Task: estimate the r²SCAN result for a Zn atom (neighbours O at 1.89, 2.00, 2.01 and 2.14 Å; nearest metal Zn at 3.10 Å) in am-InGaZnO4 (pristine, quenched model 6) (remark: not checked against measurements; a learned potential made the glass).
Answer: initial-state Zn 1s binding energy relative to the average for zinc in the defect-free film -0.32 eV